First-principles data

formula; symmetry; case; functional; remark; result; measured
PtAuSn8; -; (010) film, about 12 Å thick (on the ordered crystal's own axes), with Pb for the outermost Sn; HSE06; -; computed band gap 0.00 eV; -
Ba2TiRuO6; P4/mmm; -; PBE; -; formation energy -2.42 eV per atom; -
HfTiSe2Te2; P3m1; -; r2SCAN+D3(BJ); -; "lattice constant a 3.758 Å; lattice constant c 12.87 Å"; -
Ca6AsNSb2; Fm-3m; -; WC; -; formation energy -1.19 eV per atom; -
orthorhombic magnesium silicon nitride; Pna21; Sb_Si, 1 in every 8 substituted; RPBE; doubtful: it includes the strain energy of another functional's geometry; substitution energy 6.49 eV; -
indium oxybromide; Pmmn; sheet, 2L; HSE06@PBE; -; ionization energy 7.96 eV; -
Ni; Fm-3m; -; AM05; -; magnetic moment 0.65 μB per atom; saturation moment per atom = 0.61 μB (fcc, 0 K)
TiPdCdZn; Pmm2; Al_Zn, Al doping level: 25%; PBE; -; density of states within about 0.4 eV of the Fermi level 0.726 states/eV per atom; -
Ga5As3Sb2; Cm; -; PBEsol; -; "lattice constant a 13.70 Å; lattice constant b 4.139 Å; lattice constant c 10.11 Å"; -
InGaN2; P3m1; V_N⁰ (site 4 of 8), 48-atom cell, chemical potentials of the pure elements; PBE+D3(BJ); doubtful: it includes the strain energy of another functional's geometry; formation energy 1.40 eV; -
PbTiTe3; R3m; sheet, 1 layer; rev-vdW-DF2; -; density of states within about 0.2 eV of the Fermi level 0.551 states/eV per atom; -
In3GaSe3S; Pm; sheet, 2L; HSE06@PBE; -; electron affinity 4.34 eV; -
hafnium titanate; P21; (100)-oriented surface, 4.9 Å thick film; PBE; -; electron affinity 4.65 eV; -
α-tin monosulfide; -; (110)-oriented surface, 5.7 Å thick film; rev-vdW-DF2; -; electron affinity 4.52 eV; SnS (Pnma): electron affinity = 3.65 eV (single crystal, 300 K, XPS and IPES)
zinc silicon nitride; R3m; -; PBE; doubtful; static dielectric constant 11.3; -
MnFe2Co2; C2/m; -; PBE; -; "lattice constant a 9.062 Å; lattice constant b 2.835 Å; lattice constant c 6.360 Å; density 8.097 g/cm³; mean distance to the nearest neighbour 2.455 Å; β of the conventional cell 134.4 °"; -
NbS2; P63/mmc; Bi substituting for Nb, 1 in 8; vdW-DF; doubtful: it includes the strain energy of another functional's geometry; substitution energy 4.53 eV; -
tungsten mononitride; P63/mmc; (10-10)-oriented surface, 9.8 Å thick film; PBEsol; -; work function 4.58 eV; WN (phase not stated): work function = 5 eV
Fe3NiB4; Pm; -; LDA; doubtful: it includes the strain energy of another functional's geometry; formation energy -0.49 eV per atom; -
aluminum carbide; C2/m; V_Al⁰ (site 2 of 2), Al-rich chemical potentials, 28 atoms per supercell, biaxial ε∥ = +1.2% in (11-20); LDA; doubtful: it includes the strain energy of another functional's geometry; formation energy 4.83 eV; -
Ti; P6/mmm; (10-10) surface, 12.9 Å film; EAM (force field); -; surface energy 1.26 J/m²; Ti (P63/mmc): mean surface energy = 1.7 J/m²
BiSbTe3; C2/m; -; PBE+D3(BJ); -; mean spacing of the layers 10.01 Å; -
Nb2CN; P-3m1; V_Nb⁰, 36-site supercell; revPBE; -; density of states within about 0.4 eV of the Fermi level 0.368 states/eV per atom; -
L12 Pd3Au; -; -; PBE; -; "shear modulus (Hill average) 47.27 GPa; Young's modulus (Hill average) 129.3 GPa; energy of mixing from Pd and Au in the Fm-3m structure -56.75 meV/atom; Poisson's ratio (Hill average) 0.368; longitudinal speed of sound in a polycrystal 4.101 km/s; transverse speed of sound in a polycrystal 1.877 km/s"; -